First-principles data

formula & symmetry & case & method & principal ¹⁷O hyperfine value (smallest in size) [MHz] & principal ¹⁷O hyperfine value (middle in size) [MHz] & principal ¹⁷O hyperfine value (largest in size) [MHz] & core-polarization part of the isotropic ¹⁷O hyperfine coupling [MHz] \\
\hline
baddeleyite-type hafnium oxide & - & interstitial tungsten atom, charge +3, spin 1/2, about C1 symmetry, nucleus: O with 3 Hf at 2.12 to 2.40 Å and 1 W at 2.13 Å, 2.13 Å from the atom with the most spin & HSE06 & 1.27 & 3.61 & -9.65 & 1.92 \\
α-quartz SiO2 & P3221 & Cr on Si's site, charge +1, spin 1/2, about C2 symmetry, nucleus: O with 1 Cr at 1.68 Å and 1 Si at 1.69 Å, 1.68 Å from the atom with the most spin, mean of 2 alike & HSE06 & 4.54 & 16.5 & -21.2 & -0.67 \\